First-principles data

crystal & space group & case & theory & remark & result \\
\hline
MgHgI4 & P-4m2 & - & LDA+SOC & - & harmonic average of the effective mass of holes over crystal directions 0.535 m₀ \\
LaMnBiO & P4/nmm & 4 GPa & SCAN & - & harmonic average of the effective mass of holes over crystal directions 0.383 m₀; largest atomic spin magnetic moment 4.045 μB \\
Sc$_2$LuAlO$_6$ & P$\bar{6}$m2 & - & PBEsol & - & harmonic average of the effective mass of holes over crystal directions 1.148 m₀ \\
ZnBi$_2$SnO$_6$ & R3 & - & PBEsol & - & harmonic average of the effective mass of holes over crystal directions 2.056 m₀; G$_{Hill}$ 31.47 GPa; isotropic Young's modulus in the Voigt–Reuss–Hill (VRH) scheme 85.69 GPa; elastic constant C$_{11}$ 195.1 GPa; elastic constant C$_{12}$ 126.1 GPa \\
TiSn$_2$S$_6$ & - & ultrathin sheet, +0.75% equibiaxial in-plane strain & PBE & - & harmonic average of the effective mass of holes over crystal directions 0.339 m₀; ΔE vs. the undeformed cell 1.008 meV atom⁻¹; mean in-plane stress (σ$_{xx}$ + σ$_{yy}$)/2 (negative in compression) 0.620 N/m \\
SnPbO$_3$ & Amm2 & under biaxial strain of -1.2% in the (001) plane & AM05 & doubtful & harmonic average of the effective mass of holes over crystal directions 0.985 m₀ \\
YAlO$_3$ & Cc & - & BLYP & doubtful & harmonic average of the effective mass of holes over crystal directions 2.748 m₀ \\
ordered GaSe$_{0.75}$S$_{0.25}$ & P3m1 & -4.5% biaxial strain in (0001), no Poisson relaxation & r2SCAN+D3(BJ) & - & harmonic average of the effective mass of holes over crystal directions 0.387 m₀; ΔE vs. the undeformed cell 46.89 meV atom⁻¹; mean biaxial stress (tension positive) -7.635 GPa \\
HfSi3C4 & P3m1 & - & PBEsol & - & harmonic average of the effective mass of holes over crystal directions 0.378 m₀ \\
half-Heusler HfNiSi & - & - & PBEsol & - & harmonic average of the effective mass of holes over crystal directions 0.687 m₀; G$_{Hill}$ 93.08 GPa; isotropic Young's modulus in the Voigt–Reuss–Hill (VRH) scheme 236.5 GPa; elastic constant C$_{11}$ 298.2 GPa; elastic constant C$_{12}$ 108.5 GPa \\
Ti$_2$GeO$_6$ & C222 & - & LAK & - & harmonic average of the effective mass of holes over crystal directions 2.286 m₀ \\
MgZnSn2O6 & Pm & +1.5% uniaxial strain along [010], other dimensions held & PBEsol & doubtful & harmonic average of the effective mass of holes over crystal directions 0.688 m₀ \\
ordered CuTa$_{0.5}$Nb$_{0.5}$O$_3$ & R3 & 6 GPa & PBEsol & - & harmonic average of the effective mass of holes over crystal directions 2.153 m₀ \\
ordered W$_{0.75}$Mo$_{0.25}$SSe & Pm & - & PBE+D3(BJ) & - & harmonic average of the effective mass of holes over crystal directions 0.787 m₀ \\
Na$_3$H$_6$TaO$_7$ & R3 & under biaxial strain of +1.6% in the (0001) plane & PBEsol & doubtful & harmonic average of the effective mass of holes over crystal directions 5.066 m₀ \\
TiWO5 & I4mm & - & PBE & doubtful & harmonic average of the effective mass of holes over crystal directions 1.417 m₀ \\